According to PBE, a sheet of TaWS4 (+1.5% biaxial strain in its plane) has a work function of 5.9 eV.

According to LDA, a sheet of CoO2 (uniaxial ΔL/L0 = +0.8% along the in-plane direction orthogonal to a shortest lattice vector) has a work function of 8.0 eV.

According to LDA, a sheet of CrNbSe4 has a work function of 5.3 eV.

According to PBE, a sheet of LuTe3 (on the lattice of YTe3) has a work function of 4.8 eV.

At the PBEsol level, a sheet of HfTeSe2 (remark: doubtful) shows a work function of 4.9 eV.

At the AM05 level, a sheet of CoTe2 (biaxial in-plane strain ε = -1%) shows a work function of 4.7 eV.

At the optB86b-vdW level, a sheet of MnFeP2Se6 shows a work function of 4.9 eV.

According to LDA, a sheet of SnMoS4 (lattice parameters set to ZrSnS4 values) has a work function of 6.0 eV.

At the r2SCAN level, a sheet of TaSe2 shows a work function of 5.5 eV.

According to LDA, a sheet of ZrTaSe4 has a work function of 5.2 eV.

At the LDA level, a sheet of CuCa2O2Br2 shows a work function of 5.7 eV.

At the PBEsol level, a sheet of HfVSe2Te2 (+2% uniaxial strain along a shortest lattice vector, other dimensions held) (remark: doubtful) shows a work function of 5.3 eV.

At the LDA level, a sheet of Cu2WBr6 shows a work function of 5.1 eV.

At the PBE level, a sheet of WPt2S6 shows a work function of 5.0 eV.

At the PBEsol level, a sheet of Ta2Mo2Se3Te5 (remark: doubtful) shows a work function of 4.7 eV.

According to LDA, a sheet of MoNbS4 has a work function of 6.2 eV.

According to PBEsol, a sheet of MoHfTe4 has a work function of 5.1 eV.

At the PBEsol level, a sheet of NbTaPdTe6 shows a work function of 4.7 eV.

According to RPBE, a sheet of VSiCSn (remark: not the ground state; doubtful) has a work function of 4.1 eV.

According to HSEsol, a sheet of HfVTe4 (remark: doubtful: this k-mesh is coarse for a metal) has a work function of 5.2 eV.

At the PBE level, a sheet of Zr2TeS2Se (lattice parameters set to Sn2TeS2Se values) shows a work function of 5.1 eV.

According to PBE+D3(BJ), a sheet of AlCuAsI (biaxial in-plane strain ε = +2.4%) (remark: doubtful) has a work function of 4.1 eV.

According to WC, a sheet of Sn2TiS3Se3 (uniaxially strained by -1% along a shortest lattice vector) (remark: doubtful) has a work function of 5.9 eV.

According to PBEsol, a sheet of InAlSeTe2 (lattice parameters set to SbInSeTe2 values) (remark: doubtful) has a work function of 5.6 eV.